According to HSE06 on r2SCAN geometries, an O atom (bonded to 2 Ga and 1 Zn; 3.10 Å from the defect) at an O vacancy with one H 3.0 Å away (charge -1; as H on metal; the missing O was bonded to 2 Ga and 1 Zn; the metals nearest to the vacant site are Zn at 1.8 Å, In at 2.0 Å, In at 2.5 Å, Ga at 3.3 Å and Ga at 3.5 Å) in In-Ga-Zn oxide (amorphous, 2:3:1 metal atomic ratio) (remark: such values missed their lab check; a learned potential made the glass; metals trap two of the electrons, and in HSE06 such forms are almost never as stable as charge +1; includes a lasting rearrangement of the glass) has a quadrupole coupling C_Q of ¹⁷O of 5.62 MHz.

According to r2SCAN, an O atom (bonded to 1 In and 2 Ga; 3.03 Å from the defect) at interstitial H (charge -1; as H on metal; nearest metals Ga at 1.7 Å, In at 1.9 Å, Ga at 3.1 Å, Ga at 3.2 Å and In at 3.2 Å) in amorphous ternary oxide containing indium and gallium in a mole ratio of 1 to 2 (remark: such values missed their lab check; a learned potential made the glass; usually not the lowest form at this charge; includes a lasting rearrangement of the glass) has a quadrupole coupling C_Q of ¹⁷O of 4.39 MHz and a field-gradient asymmetry η of 0.80.

At the r2SCAN with semicore states level, an O atom (bonded to 3 In at 2.10 to 2.19 Å) in amorphous ternary oxide containing indium and gallium in a mole ratio of 2 to 1 (defect-free quenched configuration #4) (remark: such values missed their lab check; a learned potential made the glass) shows a quadrupole coupling C_Q of ¹⁷O of 4.62 MHz.

According to LAK on r2SCAN geometries, an O atom (bonded to 2 In and 2 Zn; 3.35 Å from the defect) at an O vacancy holding one H (charge +1; as H on metal; the missing O was bonded to 2 In and 2 Zn; nearest metals Zn at 1.9 Å, In at 2.0 Å, Zn at 2.3 Å, In at 2.4 Å and Zn at 3.3 Å) in amorphous In-Zn oxide (In:Zn = 1:2) (remark: such values missed their lab check; a learned potential made the glass) has a quadrupole coupling C_Q of ¹⁷O of -0.94 MHz.

At the HSE06 on r2SCAN geometries level, an O atom (bonded to 1 In and 2 Ga; 3.37 Å from the defect) at interstitial H (charge -1; as a hydroxyl; nearest metals Zn at 2.4 Å, Ga at 2.5 Å, Zn at 2.6 Å, Ga at 2.6 Å and In at 3.1 Å) in In-Ga-Zn oxide (amorphous, 1:4:1 metal atomic ratio) (remark: such values missed their lab check; a learned potential made the glass; metals trap two of the electrons, and in HSE06 such forms are almost never as stable as charge +1; includes a lasting rearrangement of the glass) shows a quadrupole coupling C_Q of ¹⁷O of 5.51 MHz.

According to LAK on r2SCAN geometries, an O atom (bonded to 1 Ga and 3 Zn at 1.91 to 2.02 Å) in amorphous ternary oxide containing gallium and zinc in a mole ratio of 1 to 1 (defect-free quenched configuration #8) (remark: such values missed their lab check; a learned potential made the glass) has a quadrupole coupling C_Q of ¹⁷O of -2.34 MHz.

At the HSE06 on r2SCAN geometries level, an O atom (bonded to 2 In, 1 Ga and 1 Zn; 3.41 Å from the defect) at an O vacancy with one H 2.4 Å away (charge -1; as H on metal; the missing O was bonded to 1 In, 1 Ga and 2 Zn; the metals nearest to the vacant site are In at 1.7 Å, In at 1.9 Å, Ga at 2.5 Å, In at 2.5 Å and In at 3.4 Å) in In-Ga-Zn oxide (amorphous, 3:2:1 metal atomic ratio) (remark: such values missed their lab check; a learned potential made the glass; it may ionize in a larger cell; metals trap two of the electrons, and in HSE06 such forms are almost never as stable as charge +1) shows a quadrupole coupling C_Q of ¹⁷O of 1.42 MHz.

According to r2SCAN, an O atom (bonded to 1 Ga and 2 Zn; 3.48 Å from the defect) (the higher in coupling of 2 such) at interstitial H (charge -1; as a hydroxyl; nearest metals Zn at 2.3 Å, Ga at 2.4 Å, Ga at 2.5 Å, Ga at 2.7 Å and Ga at 2.8 Å) in amorphous ternary oxide containing gallium and zinc in a mole ratio of 2 to 1 (remark: such values missed their lab check; a learned potential made the glass; metals trap two of the electrons; includes a lasting rearrangement of the glass) has a quadrupole coupling C_Q of ¹⁷O of 5.58 MHz and a field-gradient asymmetry η of 0.56.

According to HSE06 on r2SCAN geometries, an O atom (bonded to 1 In and 3 Ga; 2.77 Å from the defect) at an O vacancy with two H 3.9 and 4.1 Å away (charge 0; as two H on metals; the missing O was bonded to 3 Ga; the metals nearest to the vacant site are Ga at 2.1 Å, Ga at 2.1 Å, Ga at 2.8 Å, Ga at 2.9 Å and Ga at 2.9 Å) in amorphous ternary oxide containing indium and gallium in a mole ratio of 1 to 5 (remark: such values missed their lab check; a learned potential made the glass; includes a lasting rearrangement of the glass) has a quadrupole coupling C_Q of ¹⁷O of 3.02 MHz.

At the LAK on r2SCAN geometries level, an O atom (bonded to 1 In and 2 Ga; 2.87 Å from the defect) at interstitial H (charge +1; as a hydroxyl; nearest metals In at 2.7 Å, In at 2.8 Å, Zn at 2.9 Å, Zn at 2.9 Å and Ga at 3.1 Å) in amorphous In-Ga-Zn oxide (In:Ga:Zn = 1:1:2) (remark: such values missed their lab check; a learned potential made the glass) shows a quadrupole coupling C_Q of ¹⁷O of 5.84 MHz.

According to r2SCAN, an O atom (neighbours Ga at 1.85 Å (which has 4 O), Zn at 2.06 Å (3 O), In at 2.12 Å (5 O), Zn at 2.16 Å (4 O); 2.47 Å from the defect) at an O vacancy (charge 0; the missing O was bonded to 1 Ga and 2 Zn; nearest metals Ga at 1.4 Å, Zn at 1.5 Å, Zn at 2.1 Å, Zn at 3.1 Å and In at 3.5 Å) in In-Ga-Zn oxide (amorphous, 2:1:3 metal atomic ratio) (remark: such values missed their lab check; a learned potential made the glass) has a quadrupole coupling C_Q of ¹⁷O of 3.63 MHz and a field-gradient asymmetry η of 0.46.

According to r2SCAN, an O atom (bonded to 2 Ga and 1 Zn; 1.67 Å from the defect) at interstitial H (charge +1; as a hydroxyl; nearest metals Zn at 2.3 Å, Ga at 2.3 Å, Zn at 2.8 Å, Ga at 2.9 Å and Ga at 3.0 Å) in In-Ga-Zn oxide (amorphous, 1:3:2 metal atomic ratio) (remark: such values missed their lab check; a learned potential made the glass; includes a lasting rearrangement of the glass) has a quadrupole coupling C_Q of ¹⁷O of 3.93 MHz and a field-gradient asymmetry η of 0.61.

At the HSE06 on r2SCAN geometries level, an O atom (bonded to 1 Ga and 2 Zn; 3.33 Å from the defect) at an O vacancy (charge +2; the missing O was bonded to 2 Ga and 1 Zn; nearest metals Zn at 2.8 Å, Ga at 2.9 Å, Ga at 3.0 Å, Zn at 3.0 Å and Ga at 3.3 Å) in amorphous ternary oxide containing gallium and zinc in a mole ratio of 1 to 2 (remark: such values missed their lab check; a learned potential made the glass; includes a lasting rearrangement of the glass) shows a quadrupole coupling C_Q of ¹⁷O of 3.47 MHz.

According to LAK on r2SCAN geometries, an O atom (bonded to 2 In and 1 Ga; 3.15 Å from the defect) at an O vacancy holding one H (charge -1; as H on metal; the missing O was bonded to 3 In and 1 Ga; nearest metals Ga at 1.5 Å, In at 2.4 Å, In at 2.4 Å, In at 2.5 Å and Ga at 3.6 Å) in amorphous In-Ga oxide (In:Ga = 1:1) (remark: such values missed their lab check; a learned potential made the glass; it may ionize in a larger cell; metals trap two of the electrons, and in HSE06 such forms are almost never as stable as charge +1) has a quadrupole coupling C_Q of ¹⁷O of 5.38 MHz.

According to r2SCAN, an O atom (bonded to 1 In and 3 Zn; 2.85 Å from the defect) at an O vacancy holding one H (charge +1; as H on metal; the missing O was bonded to 2 In and 2 Zn; nearest metals Zn at 1.9 Å, Zn at 2.2 Å, In at 2.4 Å, In at 2.4 Å and Zn at 3.1 Å) in amorphous ternary oxide containing indium and zinc in a mole ratio of 1 to 3 (remark: such values missed their lab check; a learned potential made the glass) has a quadrupole coupling C_Q of ¹⁷O of -3.21 MHz and a field-gradient asymmetry η of 0.55.

At the HSE06 on r2SCAN geometries level, an O atom (bonded to 3 In and 1 Zn; 3.23 Å from the defect) at an O vacancy (charge +2; the missing O was bonded to 1 In and 3 Zn; nearest metals Zn at 1.8 Å, Zn at 2.0 Å, In at 2.7 Å, Zn at 2.7 Å and In at 3.3 Å) in amorphous ternary oxide containing indium and zinc in a mole ratio of 2 to 1 (remark: such values missed their lab check; a learned potential made the glass) shows a quadrupole coupling C_Q of ¹⁷O of -3.13 MHz.

At the HSE06 on r2SCAN geometries level, an O atom (neighbours Zn at 2.12 Å (which has 4 O), In at 2.12 Å (4 O), In at 2.14 Å (4 O), In at 2.18 Å (6 O); 1.92 Å from the defect) at an O vacancy holding one H (charge +1; as H on metal; the missing O was bonded to 3 In and 1 Zn; nearest metals In at 2.1 Å, In at 2.2 Å, Zn at 2.2 Å, In at 2.4 Å and Ga at 2.9 Å) in In-Ga-Zn oxide (amorphous, 3:1:1 metal atomic ratio) (remark: such values missed their lab check; a learned potential made the glass) shows a quadrupole coupling C_Q of ¹⁷O of 1.93 MHz and a field-gradient asymmetry η of 0.82.

At the r2SCAN with semicore states level, an O atom (bonded to 4 In at 2.07 to 2.24 Å) in amorphous ternary oxide containing indium and zinc in a mole ratio of 5 to 1 (defect-free quenched configuration #7) (remark: such values missed their lab check; a learned potential made the glass; the sign means little, as η is near 1) shows a quadrupole coupling C_Q of ¹⁷O of -2.18 MHz.

According to LAK on r2SCAN geometries, an O atom (bonded to 4 In; 3.15 Å from the defect) at interstitial H (charge -1; as a hydroxyl; nearest metals In at 2.6 Å, In at 2.6 Å, In at 2.7 Å, In at 2.8 Å and In at 3.1 Å) in In-Ga-Zn oxide (amorphous, 10:1:1 metal atomic ratio) (remark: such values missed their lab check; a learned potential made the glass; it may ionize in a larger cell; metals trap two of the electrons, and in HSE06 such forms are almost never as stable as charge +1) has a quadrupole coupling C_Q of ¹⁷O of 2.90 MHz.

At the LAK on r2SCAN geometries level, an O atom (bonded to 2 In and 1 Ga at 1.82 to 2.12 Å) in amorphous ternary oxide containing indium and gallium in a mole ratio of 3 to 1 (defect-free quenched configuration #6) (remark: such values missed their lab check; a learned potential made the glass) shows a quadrupole coupling C_Q of ¹⁷O of 2.47 MHz.

At the HSE06 on r2SCAN geometries level, an O atom (bonded to 4 In; 3.17 Å from the defect) at an O vacancy with one H 4.0 Å away (charge -1; as H on metal; the missing O was bonded to 4 In; the metals nearest to the vacant site are In at 1.7 Å, In at 1.9 Å, In at 2.0 Å, Zn at 3.7 Å and Ga at 3.8 Å) in In-Ga-Zn oxide (amorphous, 4:1:1 metal atomic ratio) (remark: such values missed their lab check; a learned potential made the glass; metals trap two of the electrons, and in HSE06 such forms are almost never as stable as charge +1) shows a quadrupole coupling C_Q of ¹⁷O of -2.34 MHz.

According to LAK on r2SCAN geometries, an O atom (bonded to 1 In, 1 Ga and 1 Zn; 3.47 Å from the defect) at an O vacancy holding one H (charge -1; as H on metal; the missing O was bonded to 1 Ga and 2 Zn; nearest metals Zn at 1.4 Å, Ga at 1.8 Å, Zn at 2.0 Å, Zn at 3.4 Å and In at 3.6 Å) in In-Ga-Zn oxide (amorphous, 1:1:4 metal atomic ratio) (remark: such values missed their lab check; a learned potential made the glass; it may ionize in a larger cell; metals trap two of the electrons, and in HSE06 such forms are almost never as stable as charge +1) has a quadrupole coupling C_Q of ¹⁷O of -3.09 MHz.

At the LAK on r2SCAN geometries level, an O atom (bonded to 2 In and 1 Zn; 2.53 Å from the defect) at an O vacancy holding two H (charge 0; as two H on metals; the missing O was bonded to 1 In, 1 Ga and 2 Zn; nearest metals Ga at 1.6 Å, Zn at 1.9 Å, In at 2.5 Å, Zn at 2.7 Å and Zn at 3.4 Å) in In-Ga-Zn oxide (amorphous, 4:2:3 metal atomic ratio) (remark: such values missed their lab check; a learned potential made the glass) shows a quadrupole coupling C_Q of ¹⁷O of 4.35 MHz.

At the HSE06 on r2SCAN geometries level, an O atom (bonded to 1 Ga and 3 Zn; 2.90 Å from the defect) at an O vacancy (charge +2; the missing O was bonded to 2 Ga and 1 Zn; nearest metals Ga at 1.9 Å, Zn at 2.2 Å, Zn at 3.3 Å, Zn at 3.5 Å and Zn at 3.5 Å) in amorphous Ga-Zn oxide (Ga:Zn = 1:5) (remark: such values missed their lab check; a learned potential made the glass; includes a lasting rearrangement of the glass) shows a quadrupole coupling C_Q of ¹⁷O of 4.20 MHz.

At the LAK on r2SCAN geometries level, an O atom (bonded to 2 In and 2 Zn; 3.00 Å from the defect) at an O vacancy holding two H (charge +2; as one H on metal and a hydroxyl; the missing O was bonded to 3 In and 1 Zn; nearest metals Zn at 1.8 Å, In at 2.2 Å, In at 2.3 Å, In at 2.8 Å and In at 3.0 Å) in amorphous ternary oxide containing indium and zinc in a mole ratio of 1 to 1 (remark: such values missed their lab check; a learned potential made the glass) shows a quadrupole coupling C_Q of ¹⁷O of 1.38 MHz.

According to r2SCAN with semicore states, an O atom (bonded to 2 In and 1 Zn at 1.89 to 2.15 Å) in In-Ga-Zn oxide (amorphous, 1:2:1 metal atomic ratio) (defect-free quenched configuration #6) (remark: such values missed their lab check; a learned potential made the glass) has a quadrupole coupling C_Q of ¹⁷O of 5.77 MHz.

At the LAK on r2SCAN geometries level, an O atom (bonded to 2 Ga and 1 Zn; 3.85 Å from the defect) at interstitial H (charge -1; as a hydroxyl; nearest metals Ga at 2.4 Å, Zn at 2.4 Å, In at 2.5 Å, In at 2.8 Å and Ga at 3.3 Å) in non-crystalline InGaZnO4 formed by cooling at 3 kelvin per picosecond (remark: such values missed their lab check; a learned potential made the glass; it may ionize in a larger cell; metals trap two of the electrons, and in HSE06 such forms are almost never as stable as charge +1; includes a lasting rearrangement of the glass; the sign means little, as η is near 1) shows a quadrupole coupling C_Q of ¹⁷O of -5.05 MHz.